* the reaction Rh(EtCp)(chd)* → Rh(cyclo[CH2CHCHCHCHCH])(EtCp)* + H* on Rh(100), chd: 1,3-cyclohexadiene: rev-vdW-DF2 (remark: this method puts whole depositions too far uphill; an adsorbate's ring lies on the surface, and has nearly left its metal) reaction energy with each species adsorbed separately -3.47 eV
* reaction Zr(CH3)2(Cp)* → Zr(CH3)2* + (Cp)* on Al-terminated D023-ZrAl3(110): optB88-vdW//rev-vdW-DF2 (remark: this method puts whole depositions too far uphill) reaction energy with each species adsorbed separately 0.66 eV
* CH3CH2CH2* dissociating to CH3CHCH2* + H* on Al/Cu-terminated η2-CuAl(001) (b < c < a): r2SCAN+rVV10//rev-vdW-DF2 (remark: not checked against measurements) reaction energy with each species adsorbed separately 0.32 eV
* reaction SiN(CH3)2* → N(CH3)2* + Si* on Mo/Si-terminated tetragonal MoSi2(110): optB88-vdW//rev-vdW-DF2 (remark: not checked against measurements) reaction energy with each species adsorbed separately 0.01 eV
* reaction Cu(Cp)* → Cu* + (Cp)* on Cu(111): optB88-vdW//rev-vdW-DF2 (remark: this method puts whole depositions too far uphill) reaction energy with each species adsorbed separately 0.21 eV
* clean Al0.25Ga0.75N(0001) with N adatoms, reaction 2 N (adatoms) → N2(g) (desorption of a group V dimer) at two adatoms in neighbouring hollows (bare N and bare N), not counting the cost of moving one adatom there from the 2×2 pattern, 1.04 nm² cell: r2SCAN+rVV10 (remark: not checked against measurements; one random arrangement of the alloy) ΔE_rxn (separated products) 0.46 eV
* GeSe (amorphous), reaction Ge-Ge + CH3OH → Ge-OCH3 + H-Ge of one molecule with one Ge-Ge bond, at a 2.47 Å bond chosen as representative, where the Ge under attack is bound to 2 Se and 2 Ge and the departing Ge to 2 Se and 2 Ge, the latter's back bonds at 91°, 102° and 151° to the bond: rev-vdW-DF2 on r2SCAN+rVV10 geometries (remark: the same calculation in r2SCAN+rVV10 missed its lab check on reaction energies; a learned potential made the glass; other bonds change too) reaction energy relative to the gas-phase molecule and the pristine glass (negative = exothermic) 1.64 eV
* Cl-terminated (-111) surface of monoclinic HfO2 with 9.2 Cl atoms per nm², ligand transfer Cl* + Zn(C2H5)2 → C2H5* + ZnCl(C2H5), which hands C2H5 to a top Hf atom (originally bonded to 4 O and 3 Cl), lateral cell area of 1.31 nm²: HSE06-D3(BJ)//r2SCAN+rVV10 (remark: not checked against measurements; a far lower form of the product probably exists; includes the strain of a crowded layer; the product has a lower form) energy of the separated products relative to the separated reactants 0.87 eV
* scission of surface-bound HCOOH into surface-bound HCO and OH on Ru(0001) predosed with O to 5.9 atoms/nm², simulation cell of 1.02 nm² in the surface plane: optB88-vdW//rev-vdW-DF2 (remark: not checked against measurements) reaction energy with each species adsorbed separately 0.15 eV
* fluorinated wz-ZnO(10-10), 11.9 F nm⁻², ligand transfer F* + CH3COCl → Cl* + CH3COF, which hands Cl to a top Zn atom (originally bonded to 4 F and 1 O), lateral cell area of 1.34 nm²: HSE06-D3(BJ)//r2SCAN+rVV10 (remark: not checked against measurements; the surface is metastable, as it has a lower form) energy of the separated products relative to the separated reactants -0.81 eV, ΔE_rxn (separated reactants → adsorbed products, before desorption) -1.07 eV, desorption energy of the product molecule 0.27 eV
* the reaction Ti(cyclo[CCHCHCHCH])(N(CH3)2)3* → Ti(N(CH3)2)3* + cyclo[CCHCHCHCH]* on Si/Ti-terminated C54-TiSi2(131) (axes a < b < c): RPBE//rev-vdW-DF2 (remark: this method puts whole depositions too far uphill; an adsorbate's ring lies on the surface, and has nearly left its metal) reaction energy with each species adsorbed separately -2.11 eV
* the reaction Hf(CH3O)(MeCp)2(CH3)* → Hf(MeCp)2(CH3)* + CH3O* on Hf/N-terminated HfN(100): r2SCAN+rVV10//rev-vdW-DF2 (remark: this method puts whole depositions too far uphill) reaction energy with each species adsorbed separately 0.18 eV
* LaAlO3 (amorphous), reaction Al-O + H2S → Al-SH + H-O of one molecule with one Al-O bond, averaged over 3 representative bonds: rev-vdW-DF2 on r2SCAN+rVV10 geometries (remark: the same calculation in r2SCAN+rVV10 missed its lab check on reaction energies; a learned potential made the glass; the search is unsure in glasses with a metal; many such bonds gave no path; at some sites the attacked bond doesn't fully break; at some sites it includes a lasting rearrangement of the glass) reaction energy relative to the gas-phase molecule and the pristine glass (negative = exothermic) 2.02 eV
* SiIN(C(CH3)(NCH(CH3)2))(CH(CH3)2)* → SiN(C(CH3)(NCH(CH3)2))(CH(CH3)2)* + I* on Ni/Si-terminated NiSi(010) (axes b < a < c): optB88-vdW//rev-vdW-DF2 (remark: not checked against measurements; the surface itself rearranges) reaction energy with each species adsorbed separately -0.54 eV
* the reaction HCHO* → HCO* + H* on Ir(111) precovered with 2.9 PF3 per nm², 1.03 nm² cell: optB88-vdW//rev-vdW-DF2 (remark: not checked against measurements) reaction energy with each species adsorbed separately -0.57 eV
* Cl loss from SiHCl3* to give SiHCl2* and Cl* on the Si-terminated (111) facet of CoSi2 already carrying 5.4 Co adatoms per nm², simulation cell of 1.12 nm² in the surface plane: rev-vdW-DF2 (remark: not checked against measurements; it may split as it lands) reaction energy with each species adsorbed separately -1.59 eV
* mono-H-terminated Ge(111), one H per top-layer Ge, etch step (*Ge)SiBr3 + H(g) → *Ge• + SiHBr3(g) (H• breaking the last Si-Ge back bond, from the Si side), lateral cell area of 1.25 nm²: HSE06-D3(BJ)//r2SCAN+rVV10 with a ωB97M-V cluster correction (remark: not checked against measurements) energy of the separated products relative to the separated reactants -0.78 eV, ΔE_rxn (separated reactants → adsorbed products, before desorption) -1.30 eV, desorption energy of the product molecule 0.52 eV
* fluorinated anatase TiO2(101), with 5.2 terminal F and 5.2 bridging F per nm², etch step *TiF2 + *O + HF(g) + H2O(g) → *TiF2-F + *O-H + H2O(g), where F is shared with Ti (HF splitting its H-F bond over TiF2 and O, with H2O as the proton's relay), lateral cell area of 1.16 nm²: r2SCAN+rVV10 (remark: not checked against measurements; the product is barely a minimum) ΔE_rxn (separated reactants → adsorbed products, before desorption) -0.34 eV, desorption energy of the product molecule 0.76 eV
* cleavage of Si3H8* into SiH3SiH2SiH2* + H* on a tetragonal WSi2(112) slab terminated by Si and pre-covered by 4.0 N(CH3)2 per nm², simulation cell of 1.24 nm² in the surface plane: optB88-vdW//rev-vdW-DF2 (remark: not checked against measurements) reaction energy with each species adsorbed separately -0.60 eV
* borophosphosilicate glass (Si28B6P4O75, B:P:Si = 3:2:14), reaction P-O + HBr → P-Br + H-O of one molecule with one P-O bond, at a single typical bond 1.56 Å long, where the attacked phosphorus has 4 P–O bonds and the leaving oxygen has 1 O–P and 1 O–Si bonds 143° apart: PBE0-D3(BJ) on r2SCAN+rVV10 geometries (remark: the same calculation in r2SCAN+rVV10 missed its lab check on reaction energies; the glass is a bond-switching model; other bonds change too; includes a lasting rearrangement of the glass) reaction energy relative to the gas-phase molecule and the pristine glass (negative = exothermic) 1.09 eV
* otherwise H-covered AlN(0001), reaction C2H5* → H* + C2H4(g) (β-hydride elimination; the group's β H atom goes to a surface Al atom that is two bonds from its site) at two neighbouring top atoms (Al-C2H5 and Al-H), H on three top atoms in four, 1.00 nm² cell: RPBE//r2SCAN+rVV10 (remark: not checked against measurements) ΔE_rxn (separated products) 1.22 eV, reaction energy to the adsorbed products, before desorption 0.91 eV, desorption energy E_des (gaseous product) 0.31 eV
* otherwise H-covered diamond(001)-2×1, reaction SiH2(g) → SiH2* (addition to dangling bonds; the Si atom bridges the two sites) at the two atoms of one dimer (bare C and bare C), 1.01 nm² slab cell: HSE06-D3(BJ)//r2SCAN+rVV10 (remark: not checked against measurements; a structure isn't fully relaxed) reaction energy ΔE, separated reactants → product -4.24 eV
* step Ru(OH)* + H* → Ru* + H2O* on the Al/Ru-terminated RuAl(110) surface: rev-vdW-DF2 (remark: this method puts whole depositions too far uphill) reaction energy with each species adsorbed separately 0.97 eV
* Si3N4 (amorphous, surface NH2: 4.3 nm⁻², surface NH: 4.3 nm⁻²), etch step (*N)2(*NH)Si(NH2) + HF(g) + NH3(g) → (*N)(*NH)SiF(NH2) + *NH + NH3(g) (HF breaking the Si-N back bond (to *N), with NH3 as the proton's relay), scission of the 1.81 Å bond at the Si with starting Si-N bonds of 1.71, 1.71, 1.81 and 1.85 Å, in-plane cell area 1.16 nm²: rev-vdW-DF2//r2SCAN+rVV10 (remark: not checked against measurements; its edge-sharing tetrahedra may be unusually reactive; one patch of a glass that a learned potential made; one site of one small amorphous model; the surface is metastable, as it has a lower form) E_rxn (non-interacting products minus non-interacting reactants) 0.29 eV, ΔE (separated reactants → adsorbed products) -0.26 eV